DFT results

Formula; Case; Functional; Remark; Result
free-standing (1̄11) slab of monoclinic (P21/c) ZrO₂ with 6 cation layers; 2 × 1 lateral supercell, no passivation, Y_Zr ×2 and V_O ×1 per 89 Å² cell, dopants in the outermost cation plane; r2SCAN+rVV10; "not checked against measurements; the k-mesh can miss a band edge"; "ionisation energy (face near the dopants) 6.37 eV; ionisation energy (far face) 6.85 eV; electron affinity (face near the dopants) 2.48 eV; electron affinity (far face) 2.96 eV; computed band gap (counting any surface states) 3.9 eV"
a free-standing (100) film of 6 cation layers cut from body-centred tetragonal (P42/mnm) ZnO; indexed on a 5.5 × 5.5 × 3.3 Å cell, 2×1 cell, with 2 H2O taken up on each face per 36 Å² cell; r2SCAN+rVV10; "not checked against measurements; sensitive to the arrangement of H; the k-mesh can miss a band edge"; "ionisation energy (mean of both faces) 5.71 eV; electron affinity (mean of both faces) 4.24 eV; computed band gap (counting any surface states) 1.5 eV"
free-standing (001) slab of monoclinic (P21/c) ZrO₂ with 6 cation layers; unpassivated slab, 2×1 in-plane supercell, 1 Sn in place of Zr per 54 Å², dopants in the second cation plane; one-shot HSE06 on r2SCAN+rVV10 orbitals and geometries; "not checked against measurements; the k-mesh can miss a band edge"; "ionisation energy (face near the dopants) 8.81 eV; ionisation energy (far face) 8.68 eV; electron affinity (face near the dopants) 3.61 eV; electron affinity (far face) 3.47 eV; computed band gap (counting any surface states) 5.2 eV"
freestanding (001)-oriented antipolar Pbca HfO₂ thin film with a thickness of 6 cation layers; a × b × c = 10.0 × 5.2 × 5.0 Å for indexing, unterminated, 1 Ti_Hf in a 52 Å² surface cell, dopants in the central cation layers; one-shot HSE06 on r2SCAN+rVV10 orbitals and geometries; "not checked against measurements; the k-mesh can miss a band edge"; "ionisation energy (face with the higher vacuum level) 7.84 eV; ionisation energy (face with the lower vacuum level) 7.63 eV; electron affinity (face with the higher vacuum level) 3.41 eV; electron affinity (face with the lower vacuum level) 3.21 eV; computed band gap (counting any surface states) 4.4 eV"
a free-standing (112) film of 10 cation layers cut from tetragonal (P42/nmc) HfO2; indexed on a 3.6 × 3.6 × 5.2 Å cell, bare; one-shot HSE06 on r2SCAN+rVV10 orbitals and geometries; "this method missed its lab check; it may have no barrier to the lower form; only metastable; the k-mesh can miss a band edge"; ionisation energy (from the bulk band edge, mean of both faces) 8.03 eV
freestanding (0001)-oriented α-Al₂O₃ (corundum structure, R3̄c) film 7 cation layers thick; indexed on a 4.8 × 4.8 × 13.0 Å cell, 2×2 cell, bare, doped with 2 N for O and 1 O vacancy per 78 Å² cell, dopants in the middle layers; r2SCAN+rVV10; "not checked against measurements; the k-mesh can miss a band edge"; "ionisation energy (mean of both faces) 5.22 eV; electron affinity (mean of both faces) 2.17 eV; computed band gap (counting any surface states) 3.1 eV"
a free-standing (101) film of 6 cation layers cut from tetragonal (P42/nmc) Hf0.5Zr0.5O2; indexed on a 3.6 × 3.6 × 5.2 Å cell, Hf and Zr in alternate planes, bare, doped with 1 Be for Hf and 1 O vacancy per 45 Å² cell, dopants in the middle layers; one-shot HSE06 on r2SCAN+rVV10 orbitals and geometries; "not checked against measurements; the doped film is only metastable; the k-mesh can miss a band edge"; "ionisation energy (face with the higher vacuum level) 7.89 eV; ionisation energy (face with the lower vacuum level) 7.51 eV; electron affinity (face with the higher vacuum level) 2.44 eV; electron affinity (face with the lower vacuum level) 2.07 eV; computed band gap (counting any surface states) 5.4 eV"
a free-standing (101) film of 6 cation layers cut from tetragonal (P42/nmc) ZrO2; indexed on a 3.6 × 3.6 × 5.2 Å cell, with 2 H2O taken up on each face, doped with 2 Al for Zr and 1 O vacancy per 45 Å² cell, dopants in the second cation layer; one-shot HSE06 on r2SCAN+rVV10 orbitals and geometries; "not checked against measurements; includes a lasting rearrangement of the host; sensitive to the arrangement of H; the k-mesh can miss a band edge"; "ionisation energy (face near the dopants) 6.74 eV; ionisation energy (far face) 7.70 eV; electron affinity (face near the dopants) 1.66 eV; electron affinity (far face) 2.63 eV; computed band gap (counting any surface states) 5.1 eV"
isolated slab of 6 cation layers cleaved from bulk rutile TiO₂ (P42/mnm) along the (110) plane; 2×1 cell, bare, doped with 1 N for O and 1 F for O per 38 Å² cell, dopants in the second cation layer; r2SCAN+rVV10; "not checked against measurements; the k-mesh can miss a band edge"; "ionisation energy (face near the dopants) 7.55 eV; ionisation energy (far face) 7.55 eV; electron affinity (face near the dopants) 5.26 eV; electron affinity (far face) 5.26 eV; computed band gap (counting any surface states) 2.3 eV"
free-standing (100) slab of polar orthorhombic (Pca21) ZrO₂ with 6 cation layers; polar axis c, 1×2 cell, bare, 1 Ce for Zr per 51 Å² cell, dopants in the outermost cation layer; r2SCAN+rVV10; "not checked against measurements; the k-mesh can miss a band edge"; "ionisation energy (face near the dopants) 7.39 eV; ionisation energy (far face) 7.58 eV; electron affinity (face near the dopants) 5.27 eV; electron affinity (far face) 5.47 eV; computed band gap (counting any surface states) 2.1 eV"
free-standing (1̄11) slab of monoclinic (P21/c) Hf₀.₅Zr₀.₅O₂ with 6 cation layers; Hf and Zr in alternate planes, with 2 H2O taken up on each face, doped with 1 Sr for Hf and 1 O vacancy per 44 Å² cell, dopants in the second cation layer at the face with the higher vacuum level before doping; one-shot HSE06 on r2SCAN+rVV10 orbitals and geometries; "not checked against measurements; sensitive to the arrangement of H; the k-mesh can miss a band edge"; "ionisation energy (face with the higher vacuum level before doping) 6.73 eV; ionisation energy (face with the lower vacuum level before doping) 7.33 eV; electron affinity (face with the higher vacuum level before doping) 1.61 eV; electron affinity (face with the lower vacuum level before doping) 2.21 eV; computed band gap (counting any surface states) 5.1 eV"
free-standing (100) slab of monoclinic (P21/c) Hf₀.₅Zr₀.₅O₂ with 6 cation layers; Hf and Zr ordered in alternating planes, 1 × (O → 2 F) per face per 27 Å² surface cell; r2SCAN+rVV10; "the same calculation in HSE06 missed its lab check; the k-mesh can miss a band edge"; ionisation energy (from the bulk band edge, mean of both faces) 9.04 eV